First-principles data

Formula, Symmetry, System, Method, Remark, Result
GaAlSb2, "P-4m2, No. 115", "interstitial C, chemically ordered alloy", DD-RSH-CAM, "a lower state may be missing; spin-orbit coupling matters here, and is left out; a charge may not be stable; this method missed its lab check", acceptor ionization energy (0/-) 0.79 eV; charge-state transition level (0/-) under the CBM 0.37 eV
a-In–Ga–Zn–O with cation ratio In:Ga:Zn = 3:2:1, -, "O atom (bonded to 3 In and 1 Zn; 3.91 Å from the defect) at an O vacancy holding one H (charge +1; as H on metal; the missing O was bonded to 1 In, 1 Ga and 2 Zn; nearest metals Ga at 1.9 Å, Zn at 2.3 Å, In at 2.5 Å, Zn at 2.6 Å and Ga at 3.2 Å)", DFT-r2SCAN, such values missed their lab check; a learned potential made the glass; includes a lasting rearrangement of the glass, ¹⁷O quadrupole coupling constant (C_Q) -3.54 MHz; asymmetry parameter η of the electric field gradient tensor 0.46
hydroxylated (001) face of monoclinic-phase HfO2 bearing 7.6 bridging OH groups per square nanometer, -, "O atom (bonded to C, and to Hf of the surface) of intact adsorbed HCOOH, surface concentration Γ = 0.95 nm⁻²", r2SCAN ΔSCF on r2SCAN+rVV10 geometries, "its lab check passed, but had no case like this; at best metastable, as a reacted form is lower", "O 1s binding energy (referenced to the vacuum level of the adsorbate-free surface, calibrated to one measured line) 538.20 eV; ΔEB(O 1s) relative to the substrate line 2.90 eV; initial-state component of the O 1s binding energy shift with respect to the substrate line 1.46 eV; O 1s core-level shift from the substrate line (final-state part only) 1.44 eV"
amorphous In-Zn oxide (In:Zn = 2:1), -, "In atom (bonded to 5 O and 1 H; to 5 O without the defect; 2.31 Å from the defect) at an O vacancy holding two H (charge 0; as two H on metals; the missing O was bonded to 4 In; nearest metals In at 1.9 Å, In at 2.1 Å, In at 2.4 Å, In at 2.6 Å and In at 3.4 Å)", HSE06 on r2SCAN geometries, "such values missed their lab check, which had only other elements; a learned potential made the glass; the sign means little, as η is near 1", ¹¹⁵In nuclear quadrupole coupling constant (C_Q) 120 MHz
gaseous FeCl(CO), -, name: carbonylchloroiron, binary-encounter-Bethe (BEB) theory on Hartree-Fock orbitals with an ωB97M-V threshold, not checked against measurements, electron-impact TICS at 12 eV 0.294 Å²; electron-impact TICS at 15 eV 1.26 Å²
unsupported (111) nanosheet comprising 6 cationic layers of orthorhombic Pca21-HfO2, -, "polar axis: c, cell: 1×2 (90 Å²), adsorbates per cell: 2 OH⁻ on the positive face and 2 H⁺ on the negative, doping per cell: 1 Si_Hf, dopant position: outermost cation layer of the negative face", r2SCAN on r2SCAN+rVV10 geometries, not checked against measurements, "ΔE_sol (reactant α-cristobalite, product m-HfO2) 0.845 eV per Si"
reaction Ti(N(CH3)2)3Cp(g) + 11 AlH(CH3)2(g) → TiAl(s) + 10 Al(CH3)3(g) + 3 HCN(g) + 7/2 H2(g), -, -, rev-vdW-DF2, "this method missed its lab check, putting depositions too far uphill", "reaction energy (electronic) -0.16 eV; free energy change of the reaction at 200 °C, 1 bar of each gas -3.50 eV; free energy change of the reaction at 300 °C, 1 bar of each gas -4.19 eV; free energy change of the reaction at 400 °C, 1 bar of each gas -4.86 eV"
WOCl4 adsorbed on Si-terminated tetragonal WSi2(112) precovered with 18.5 W per nm², -, 1.24 nm² cell, rev-vdW-DF2, an adsorbed state may be short-lived; it may split as it lands; the layer is metastable, sum of net atomic Bader charges over the adsorbate -2.07 e; ΔWF on adsorption 0.49 eV; highest-frequency harmonic mode of the adsorbate 555 1/cm
an O vacancy near the interface of HfO2 on Ge(001), -, "1.2 Å into the amorphous HfO2 from interface 1, the upper (001) face of Ge against HfO2, total charge +1, reaction: H in the O vacancy → the vacancy + H on a nearby anion", HSE06 + transition-state theory with a kT/h prefactor, one path at one site in one model; the products have a lower arrangement; not checked against measurements, "log10(k_reverse [s⁻¹]) at 125 °C, incl. ZPE 8.4; log10(k_reverse [s⁻¹]) at 400 °C, incl. ZPE 10.5"
amorphous GaZnO_x (Ga/Zn = 5/1), -, "O atom (bonded to 2 Ga and 1 Zn; 2.53 Å from the defect) at an O vacancy holding two H (charge 0; as two H on metals; the missing O was bonded to 2 Ga and 1 Zn; nearest metals Ga at 1.7 Å, Ga at 1.9 Å, Zn at 2.0 Å, Ga at 3.0 Å and Ga at 3.2 Å)", LAK on r2SCAN geometries, such values missed their lab check; a learned potential made the glass, ¹⁷O quadrupole coupling constant (C_Q) -2.04 MHz
a-HfO2 on a-Al2O3, -, O atom (bonded to 3 Al at 1.74 to 2.01 Å; 4.7 Å from the defect's centre; 2.5 Å into the amorphous Al2O3 from the interface) at an O vacancy (charge 0; 0.1 Å into the amorphous Al2O3 from the interface) in a stack, PBEsol ΔSCF on HSE06 geometries, atoms' shifts narrowly missed their lab check; one small model of the interface; a lower structure may be missing, O 1s chemical shift relative to the same atom in the absence of the defect -0.03 eV; initial-state contribution to the O 1s core-level shift relative to the same atom without the defect 0.01 eV; final-state (screening) contribution to the O 1s binding energy shift relative to the same atom in the defect-free structure -0.04 eV
adsorption of WF6 on fluorinated wurtzite ZnO(0001) carrying 5.6 bridging F per square nanometre, -, "coverage 0.92 per nm², reacted: split into WF5 (on O and Zn) and F (on Zn), 1 W-F bond opened", r2SCAN+rVV10, not checked against measurements; the slab has an unscreened polarization field; other products may be lower, reactive adsorption energy E_ads vs. gas-phase adsorbate (more negative = stronger binding) -2.07 eV
InAs (space group F-43m) doped with 5.6×10²⁰ cm⁻³ Sc occupying 3.12% of the In sublattice, -, "neutral dopants in a periodic supercell, undoped r2SCAN+rVV10 lattice parameters", DFT-r2SCAN, not checked against measurements, mean Δa/a0 (free cell) 0.002 %; dopant-induced linear strain normalized to dopant density 0.03 Å^3; calculated shift in band-gap energy when only the dopants' lattice strain is included 0.000 eV
"GaN(0001), with three F for every four top Ga atoms, after replacing 2.9 N per nm² by 3 F each", -, "removal of one surface atom as GaF3(g), 1.05 nm² slab cell", rev-vdW-DF2//r2SCAN+rVV10, "not checked against measurements; a rebuilt layer, which a real surface needn't reach; an upper bound; the polar slab has an unscreened field", "ΔE_rem (minimum over sites found, any ligands supplied by the surface) 1.34 eV"
"AlN(10-10), with one NH2 on each top Al and one H on each top N", -, "reaction N-H* + Ti(NMe2)4 → N-Ti(NMe2)3* + HNMe2 (first ligand exchange), 0.93 nm² cell", r2SCAN+rVV10, not checked against measurements; other bonds change too, E(separated products) − E(separated reactants) 0.50 eV; relative energy of the adsorbed product state before desorption (separated reactants = 0) -0.35 eV; desorption energy of the gas-phase product 0.84 eV
transition state for gas-phase addition of HCOOH to MoOCl4 to form Mo(HCOO)(OH)Cl4, -, via the spin-singlet route, ωB97X-D3(BJ), -, length of the breaking H–O bond 3.26 Å; MBO(H–O) for the breaking bond 0.00; Mo···O separation in the nascent bond 1.88 Å; Mayer bond order of the developing molybdenum–oxygen bond 1.02; H···O separation in the nascent bond 0.97 Å; Mayer bond order of the developing hydrogen–oxygen bond 0.92
the reaction CH2CCH* + O* → CHCCH* + OH* on Ir(100), -, -, rev-vdW-DF2, this method missed its lab check, reaction barrier referenced to the separately adsorbed reactants 0.95 eV
gaseous Ni(CO)2, -, name: dicarbonylnickel, G0W0@ωB97X-D3(BJ)//ωB97X-D3(BJ), not checked against measurements, "ionisation energy of occupied level 7, counted from the highest, degenerate levels grouped 16.1 eV; ionisation energy of occupied level 8, counted from the highest, degenerate levels grouped 19.2 eV; ionisation energy of occupied level 9, counted from the highest, degenerate levels grouped 35.0 eV"
a-In–Ga–Zn–O with cation ratio In:Ga:Zn = 1:2:1, -, "O atom (bonded to 1 In, 1 Ga and 1 Zn; 3.28 Å from the defect) at an O vacancy with one H 3.9 Å away (charge -1; as H on metal; the missing O was bonded to 1 In, 2 Ga and 1 Zn; the metals nearest to the vacant site are Ga at 1.8 Å, In at 2.0 Å, In at 2.2 Å, Zn at 2.5 Å and In at 3.2 Å)", DFT-r2SCAN, "such values missed their lab check; a learned potential made the glass; the structure isn't a minimum in HSE06; metals trap two of the electrons, and in HSE06 such forms are almost never as stable as charge +1", ¹⁷O quadrupole coupling constant (C_Q) 4.95 MHz; asymmetry parameter η of the electric field gradient tensor 0.47
"Mg-Si co-doped h-BN-like Al0.67Sc0.33N (2.08% Mg, 2.08% Si of cation sites), constrained to be planar", -, "stress-free, Al30Sc16SiMgN48 SQS supercell, one configuration", r2SCAN+rVV10, not checked against measurements, energy relative to the wurtzite phase 75.0 meV per formula unit
amorphous InGaZnO4 quenched at 3 K/ps, -, "O atom (bonded to 2 In and 2 Zn; 3.62 Å from the defect) at an O vacancy with one H 4.4 Å away (charge +1; as H on metal; the missing O was bonded to 2 Ga and 1 Zn; the metals nearest to the vacant site are Ga at 1.8 Å, Ga at 2.0 Å, Zn at 2.7 Å, Zn at 2.9 Å and Zn at 3.2 Å)", LAK on r2SCAN geometries, such values missed their lab check; a learned potential made the glass, ¹⁷O quadrupole coupling constant (C_Q) -1.35 MHz
cubic yttrium oxide, -, "vacancy–H defect pair (Va_Y–H_i), charge -1, spin 1/2, on the Y site with 6 O at a mean 2.28 Å, about C1 symmetry, nucleus: Y with 6 O at 2.12 to 2.39 Å, 2.39 Å from the atom with the most spin", DD-PBE0 on HSE06 geometries, this charge is never the stable one, spin density integrated over the atom's Voronoi cell -0.006 electrons
reaction Hf(N(CH3)2)3(NH)* → Hf(HN(CH3)2)(N(CH3)2)2N* on Hf/N-terminated HfN(100), -, -, rev-vdW-DF2, this method missed its lab check, activation energy from the adsorbed reactant 1.67 eV
alpha-cristobalite SiO2 (101) surface carrying 4.9 × 10¹⁴ single silanols/cm², -, "band of the O-H stretch of weakly hydrogen-bonded OH bonded to Si (the higher in wavenumber of 2 such; 2 modes per cell) at the reacting site before the step Sn-O-H* + HfCl4 → Sn-O-HfCl3* + HCl (earlier: SnCl4 binds at O-H and loses Cl as HCl, then H2O replaces the grafted group's Cl with OH, releasing HCl (three times)), 1.6 nm² per periodic cell", DFT-PBEsol, not checked against measurements, infrared intensity per cell for polarization perpendicular to the surface 14 km/mol